Compound	Symmetry	Case	Method	min. Ir-Si distance at max. stress (neighbors defined at zero strain) [angstrom]	d<sub>max</sub>(Ir–Si) at peak stress over pairs that are neighbors at zero strain [angstrom]	Minimum Si–Si distance at maximum stress among atoms that are neighbors in the unstrained crystal [angstrom]	Length of the longest original Si–Si bond at the stress maximum [angstrom]	Minimum Ir–Ir distance at maximum stress among atoms that are neighbors in the unstrained crystal [angstrom]	Length of the longest original Ir–Ir bond at the stress maximum [angstrom]
orthorhombic iridium monosilicide (IrSi)	Pnma	MnP-type structure, axes b < a < c, in tension along [001], other stresses relaxed	r2SCAN	2.45	2.79	2.81	2.81	2.76	2.76